{"compound": "reaction Ru(tmm)(CO)3* → Ru(CH2C(CH)CH2)(CO)3* + H* on Ru(10-15) precovered with 8.9 NH per nm²", "system": "1.69 nm² cell, tmm: trimethylenemethane", "method": "harmonic transition-state theory on optB88-vdW//rev-vdW-DF2", "remark": "the same calculation in rev-vdW-DF2 missed its lab check on clean surfaces' barriers; may be too fast, as any rise to the separated fragments isn't counted", "log10 of the forward rate constant in s⁻¹ (200 °C)": 1.7, "log10 of the forward rate constant in s⁻¹ (300 °C)": 3.7, "log10 of the forward rate constant in s⁻¹ (400 °C)": 5.1, "log10 of the reaction probability per collision from the gas (300 °C, if the layer doesn't block it)": -0.4}
{"compound": "reaction Ni(dmap)2* → Ni(CH3N(CH3)CHCH(CH3)O)(dmap)* + H* on Ni/Si-terminated NiSi(111) precovered with 1.3 dmap per nm²", "system": "1.54 nm² cell, dmap: 1-dimethylamino-2-propoxide", "method": "harmonic transition-state theory on rev-vdW-DF2", "remark": "this method missed its lab check on clean surfaces' barriers; may be too fast, as any rise to the separated fragments isn't counted; further bonds break past the saddle", "log10 of the forward rate constant in s⁻¹ (200 °C)": -2.5, "log10 of the forward rate constant in s⁻¹ (300 °C)": 0.4, "log10 of the forward rate constant in s⁻¹ (400 °C)": 2.4, "log10 of the reaction probability per collision from the gas (300 °C, if the layer doesn't block it)": 0.0}
{"compound": "TiF4* + H* → TiF3* + HF* over Si/Ti-terminated C54-TiSi2(131), axes labelled so that a < b < c", "method": "harmonic transition-state theory on r2SCAN+rVV10//rev-vdW-DF2", "remark": "the same calculation in rev-vdW-DF2 missed its lab check on barriers; the saddle is only one stage's, and another may be higher; DFT didn't follow the whole path", "log10 of the forward rate constant in s⁻¹ (200 °C, per site at unit coverages)": 0.0, "log10 of the forward rate constant in s⁻¹ (300 °C, per site at unit coverages)": 2.5, "log10 of the forward rate constant in s⁻¹ (400 °C, per site at unit coverages)": 4.3, "log10 of the backward rate constant in s⁻¹ (300 °C, per site at unit coverages)": 7.3}
{"compound": "the reaction Sc(Me-amd)3* → Sc(Me-amd)2* + Me-amd* on Al/Sc-terminated Al3Sc(111) precovered with 2.5 CH3CH(CH2)CH3 per nm²", "system": "2.03 nm² cell, Me-amd: N,N'-dimethylacetamidinate", "method": "harmonic transition-state theory on optB88-vdW//rev-vdW-DF2", "remark": "the same calculation in rev-vdW-DF2 missed its lab check on clean surfaces' barriers; may be too fast, as any rise to the separated fragments isn't counted", "log10 of the forward rate constant in s⁻¹ (200 °C)": 1.5, "log10 of the forward rate constant in s⁻¹ (300 °C)": 3.5, "log10 of the forward rate constant in s⁻¹ (400 °C)": 5.0, "log10 of the reaction probability per collision from the gas (300 °C, if the layer doesn't block it)": -1.7}
{"compound": "elementary step CCHCHC(O)CCHCHC* + * → CCHCHCCCHCHC* + O* on Pt(111)", "method": "harmonic transition-state theory on r2SCAN+rVV10//rev-vdW-DF2", "remark": "the same calculation in rev-vdW-DF2 missed its lab check on barriers", "log10 of the forward rate constant in s⁻¹ (200 °C)": -3.6, "log10 of the forward rate constant in s⁻¹ (300 °C)": -0.6, "log10 of the forward rate constant in s⁻¹ (400 °C)": 1.4, "log10 of the backward rate constant in s⁻¹ (300 °C, per site at unit coverages)": 2.4}
{"compound": "surface reaction SiH3I(a) → SiH2I(a) + H(a) on the Si termination of HfSi(210) (unit cell axes b < c < a)", "method": "harmonic transition-state theory on optB88-vdW//rev-vdW-DF2", "remark": "the same calculation in rev-vdW-DF2 missed its lab check on barriers; the barrier may be far too high, as the path may not begin at the reactant's lowest pose; it probably has a faster way to split", "log10 of the forward rate constant in s⁻¹ (200 °C)": 9.0, "log10 of the forward rate constant in s⁻¹ (300 °C)": 9.7, "log10 of the forward rate constant in s⁻¹ (400 °C)": 10.3, "log10 of the backward rate constant in s⁻¹ (300 °C, per site at unit coverages)": 9.5, "log10 of the reaction probability per collision from the gas (300 °C)": 0.0}
{"compound": "dissociation of adsorbed SiH3N(CH3)2 into SiH2N(CH3)2* and H* on the Ru/Si-terminated (110) surface of CsCl-type RuSi at an extra Si precoverage of 14.4 nm⁻²", "system": "simulation cell of 0.97 nm² in the surface plane", "method": "harmonic transition-state theory on r2SCAN+rVV10//rev-vdW-DF2", "remark": "the same calculation in rev-vdW-DF2 missed its lab check on clean surfaces' barriers; the surface itself rearranges; may be too fast, as any rise to the separated fragments isn't counted", "log10 of the forward rate constant in s⁻¹ (200 °C)": 4.3, "log10 of the forward rate constant in s⁻¹ (300 °C)": 5.8, "log10 of the forward rate constant in s⁻¹ (400 °C)": 6.9, "log10 of the reaction probability per collision from the gas (300 °C)": -5.9}
{"compound": "CCHCHCC* → CHCHCC* + C* on Al/Ru-terminated RuAl(110)", "method": "harmonic transition-state theory on RPBE//rev-vdW-DF2", "log10 of the forward rate constant in s⁻¹ (200 °C)": -0.9, "log10 of the forward rate constant in s⁻¹ (300 °C)": 1.6, "log10 of the forward rate constant in s⁻¹ (400 °C)": 3.4, "log10 of the backward rate constant in s⁻¹ (300 °C, per site at unit coverages)": 2.6}
{"compound": "elementary step cyclo[CCH2CH2CHCHCHCH2CH]* → cyclo[CCH2CH2CCHCH2CHCH]* + H* on the Ir(100) surface", "method": "harmonic transition-state theory on r2SCAN+rVV10//rev-vdW-DF2", "remark": "the same calculation in rev-vdW-DF2 missed its lab check on barriers", "log10 of the forward rate constant in s⁻¹ (200 °C)": 10.6, "log10 of the forward rate constant in s⁻¹ (300 °C)": 10.9, "log10 of the forward rate constant in s⁻¹ (400 °C)": 11.2, "log10 of the backward rate constant in s⁻¹ (300 °C, per site at unit coverages)": 4.6}
{"compound": "reaction Si(CH3)2(N(C(CH3)(NCH3))(CH3))* → Me-amd* + Si(CH3)2* on Co(0001)", "system": "Me-amd: N,N'-dimethylacetamidinate", "method": "harmonic transition-state theory on r2SCAN+rVV10//rev-vdW-DF2", "remark": "the same calculation in rev-vdW-DF2 missed its lab check on barriers", "log10 of the forward rate constant in s⁻¹ (200 °C)": 9.3, "log10 of the forward rate constant in s⁻¹ (300 °C)": 9.9, "log10 of the forward rate constant in s⁻¹ (400 °C)": 10.4, "log10 of the backward rate constant in s⁻¹ (300 °C, per site at unit coverages)": 8.3}
{"compound": "reaction Co(CH3CH(CH3)NC(CH2)NCH(CH3)CH3)(iPr-amd)* → Co(iPr-amd)* + CH3CH(CH3)NC(CH2)NCH(CH3)CH3* on Co/Si-terminated CoSi2(110)", "system": "iPr-amd: N,N'-diisopropylacetamidinate", "method": "harmonic transition-state theory on rev-vdW-DF2", "remark": "this method missed its lab check on barriers; no saddle was found on the path", "log10 of the forward rate constant in s⁻¹ (200 °C)": 11.0, "log10 of the forward rate constant in s⁻¹ (300 °C)": 11.4, "log10 of the forward rate constant in s⁻¹ (400 °C)": 11.6, "log10 of the backward rate constant in s⁻¹ (300 °C, per site at unit coverages)": -12.0}
{"compound": "reaction Rh(EtCp)(chd)* → Rh(cyclo[C(CHCH3)CHCHCHCH])(chd)* + H* on Rh(100)", "system": "chd: 1,3-cyclohexadiene", "method": "harmonic transition-state theory on optB88-vdW//rev-vdW-DF2", "remark": "the same calculation in rev-vdW-DF2 missed its lab check on barriers", "log10 of the forward rate constant in s⁻¹ (200 °C)": 10.1, "log10 of the forward rate constant in s⁻¹ (300 °C)": 10.5, "log10 of the forward rate constant in s⁻¹ (400 °C)": 10.9, "log10 of the reaction probability per collision from the gas (300 °C)": 0.0}